r²SCAN+SOC run on YIrGe in Pnma, orthorhombic, r2SCAN structure, axes b < a < c finished: areal ballistic conductance for transport normal to the (111) plane = 0.255 ×10¹⁵ S/m²
PBEsol run on ScNi2Si2 in I4/mmm, tetragonal, r2SCAN structure finished: areal ballistic conductance for transport normal to the (001) plane = 0.979 ×10¹⁵ S/m², areal ballistic conductance for transport normal to the (100) plane = 0.736 ×10¹⁵ S/m², areal ballistic conductance for transport normal to the (110) plane = 0.697 ×10¹⁵ S/m², areal ballistic conductance for transport normal to the (101) plane = 0.784 ×10¹⁵ S/m², areal ballistic conductance for transport normal to the (111) plane = 0.727 ×10¹⁵ S/m²
r2SCAN run on AuCu3-type lanthanum tristannide, r2SCAN structure finished: areal ballistic conductance for transport normal to the (001) plane = 0.794 ×10¹⁵ S/m², areal ballistic conductance for transport normal to the (110) plane = 0.775 ×10¹⁵ S/m², areal ballistic conductance for transport normal to the (111) plane = 0.771 ×10¹⁵ S/m²
PBEsol run on ZrNi2Al5 in I4/mmm, r2SCAN structure finished: areal ballistic conductance for transport normal to the (001) plane = 0.308 ×10¹⁵ S/m², areal ballistic conductance for transport normal to the (100) plane = 0.514 ×10¹⁵ S/m², areal ballistic conductance for transport normal to the (110) plane = 0.525 ×10¹⁵ S/m², areal ballistic conductance for transport normal to the (101) plane = 0.502 ×10¹⁵ S/m², areal ballistic conductance for transport normal to the (111) plane = 0.518 ×10¹⁵ S/m²
LAK run on Mg4Rh7As6 in Im-3m, cubic, r2SCAN structure finished: areal ballistic conductance for transport normal to the (001) plane = 0.251 ×10¹⁵ S/m², areal ballistic conductance for transport normal to the (110) plane = 0.264 ×10¹⁵ S/m², areal ballistic conductance for transport normal to the (111) plane = 0.271 ×10¹⁵ S/m²
PBEsol run on HfCd in P4/nmm, tetragonal, r2SCAN structure finished: areal ballistic conductance for transport normal to the (001) plane = 0.410 ×10¹⁵ S/m², areal ballistic conductance for transport normal to the (100) plane = 0.522 ×10¹⁵ S/m², areal ballistic conductance for transport normal to the (110) plane = 0.564 ×10¹⁵ S/m², areal ballistic conductance for transport normal to the (101) plane = 0.520 ×10¹⁵ S/m², areal ballistic conductance for transport normal to the (111) plane = 0.568 ×10¹⁵ S/m²
PBEsol run on Ti2Sn3 in Cmce, orthorhombic, r2SCAN structure, axes a < c < b finished: areal ballistic conductance for transport normal to the (111) plane = 0.245 ×10¹⁵ S/m²
r2SCAN run on TiPtSi in Pnma, orthorhombic, r2SCAN structure, axes b < a < c finished: areal ballistic conductance for transport normal to the (111) plane = 0.0830 ×10¹⁵ S/m²
HSE06 run on Li2PtGa in F-43m, cubic (remark: not checked against measurements) finished: areal ballistic conductance for transport normal to the (001) plane = 0.915 ×10¹⁵ S/m², areal ballistic conductance for transport normal to the (110) plane = 0.867 ×10¹⁵ S/m², areal ballistic conductance for transport normal to the (111) plane = 0.866 ×10¹⁵ S/m², orientation-averaged ballistic conductance per unit area = 0.883 ×10¹⁵ S/m²
PBEsol run on YNiSi3 in Cmmm, r2SCAN structure, axes a < c < b finished: areal ballistic conductance for transport normal to the (111) plane = 0.419 ×10¹⁵ S/m²
HSE06 run on LuRu3B2 in P6/mmm, hexagonal (remark: not checked against measurements; the lattice has imaginary phonons at 295 K in one or more functionals; this method has a lower state, which isn't used) finished: areal ballistic conductance for transport normal to the (0001) plane = 0.892 ×10¹⁵ S/m², areal ballistic conductance for transport normal to the (10-10) plane = 0.624 ×10¹⁵ S/m², areal ballistic conductance for transport normal to the (11-20) plane = 0.636 ×10¹⁵ S/m², areal ballistic conductance for transport normal to the (10-11) plane = 0.817 ×10¹⁵ S/m², orientation-averaged ballistic conductance per unit area = 0.725 ×10¹⁵ S/m²
PBEsol run on ZrNiSb in Pnma, orthorhombic, r2SCAN structure, axes b < a < c finished: areal ballistic conductance for transport normal to the (111) plane = 0.339 ×10¹⁵ S/m²
r2SCAN run on L21 Cu2ScAl (remark: not checked against measurements) finished: areal ballistic conductance for transport normal to the (001) plane = 0.572 ×10¹⁵ S/m², areal ballistic conductance for transport normal to the (110) plane = 0.596 ×10¹⁵ S/m², areal ballistic conductance for transport normal to the (111) plane = 0.637 ×10¹⁵ S/m², orientation-averaged ballistic conductance per unit area = 0.606 ×10¹⁵ S/m²
HSE06 run on La3Pd4Ge4 in Immm, orthorhombic, r2SCAN structure, axes a < b < c finished: areal ballistic conductance for transport normal to the (111) plane = 0.480 ×10¹⁵ S/m²
r²SCAN+SOC run on shandite Rh3Tl2S2, r2SCAN structure finished: areal ballistic conductance for transport normal to the (0001) plane = 0.401 ×10¹⁵ S/m², areal ballistic conductance for transport normal to the (10-10) plane = 0.372 ×10¹⁵ S/m², areal ballistic conductance for transport normal to the (11-20) plane = 0.369 ×10¹⁵ S/m², areal ballistic conductance for transport normal to the (10-11) plane = 0.385 ×10¹⁵ S/m²
PBEsol run on ScCuGe in P-62m, hexagonal, r2SCAN structure finished: areal ballistic conductance for transport normal to the (0001) plane = 0.199 ×10¹⁵ S/m², areal ballistic conductance for transport normal to the (10-10) plane = 0.117 ×10¹⁵ S/m², areal ballistic conductance for transport normal to the (11-20) plane = 0.113 ×10¹⁵ S/m², areal ballistic conductance for transport normal to the (10-11) plane = 0.179 ×10¹⁵ S/m²
r2SCAN run on shandite-type Pd3Tl2S2, r2SCAN structure finished: areal ballistic conductance for transport normal to the (0001) plane = 0.324 ×10¹⁵ S/m², areal ballistic conductance for transport normal to the (10-10) plane = 0.308 ×10¹⁵ S/m², areal ballistic conductance for transport normal to the (11-20) plane = 0.309 ×10¹⁵ S/m², areal ballistic conductance for transport normal to the (10-11) plane = 0.303 ×10¹⁵ S/m²
r²SCAN+SOC run on Hf3Al3C5 in P63/mmc, hexagonal, r2SCAN structure finished: areal ballistic conductance for transport normal to the (0001) plane = 0.0324 ×10¹⁵ S/m², areal ballistic conductance for transport normal to the (10-10) plane = 0.288 ×10¹⁵ S/m², areal ballistic conductance for transport normal to the (11-20) plane = 0.288 ×10¹⁵ S/m², areal ballistic conductance for transport normal to the (10-11) plane = 0.287 ×10¹⁵ S/m²
r2SCAN run on A15 Ta3Sb, r2SCAN structure finished: areal ballistic conductance for transport normal to the (001) plane = 0.235 ×10¹⁵ S/m², areal ballistic conductance for transport normal to the (110) plane = 0.245 ×10¹⁵ S/m², areal ballistic conductance for transport normal to the (111) plane = 0.253 ×10¹⁵ S/m²
PBEsol run on SrIn in Fdd2, r2SCAN structure, axes c < a < b finished: areal ballistic conductance for transport normal to the (111) plane = 0.0986 ×10¹⁵ S/m²
r²SCAN+SOC run on tetragonal WSi2 in I4/mmm, r2SCAN structure finished: areal ballistic conductance for transport normal to the (001) plane = 0.133 ×10¹⁵ S/m², areal ballistic conductance for transport normal to the (100) plane = 0.125 ×10¹⁵ S/m², areal ballistic conductance for transport normal to the (110) plane = 0.127 ×10¹⁵ S/m², areal ballistic conductance for transport normal to the (101) plane = 0.141 ×10¹⁵ S/m², areal ballistic conductance for transport normal to the (111) plane = 0.135 ×10¹⁵ S/m²
PBEsol run on CaPt5 in P6/mmm, hexagonal (remark: not checked against measurements) finished: areal ballistic conductance for transport normal to the (0001) plane = 0.729 ×10¹⁵ S/m², areal ballistic conductance for transport normal to the (10-10) plane = 0.526 ×10¹⁵ S/m², areal ballistic conductance for transport normal to the (11-20) plane = 0.538 ×10¹⁵ S/m², areal ballistic conductance for transport normal to the (10-11) plane = 0.717 ×10¹⁵ S/m², orientation-averaged ballistic conductance per unit area = 0.652 ×10¹⁵ S/m²
r²SCAN+SOC run on ZrAu4 in Pnma, orthorhombic, r2SCAN structure, axes b < a < c finished: areal ballistic conductance for transport normal to the (001) plane = 0.256 ×10¹⁵ S/m², areal ballistic conductance for transport normal to the (100) plane = 0.308 ×10¹⁵ S/m², areal ballistic conductance for transport normal to the (010) plane = 0.418 ×10¹⁵ S/m², areal ballistic conductance for transport normal to the (110) plane = 0.381 ×10¹⁵ S/m², areal ballistic conductance for transport normal to the (101) plane = 0.303 ×10¹⁵ S/m², areal ballistic conductance for transport normal to the (011) plane = 0.403 ×10¹⁵ S/m²
LAK run on Li2CuAs in P63/mmc, hexagonal, r2SCAN structure finished: areal ballistic conductance for transport normal to the (0001) plane = 0.0476 ×10¹⁵ S/m², areal ballistic conductance for transport normal to the (10-10) plane = 0.121 ×10¹⁵ S/m², areal ballistic conductance for transport normal to the (11-20) plane = 0.121 ×10¹⁵ S/m², areal ballistic conductance for transport normal to the (10-11) plane = 0.114 ×10¹⁵ S/m²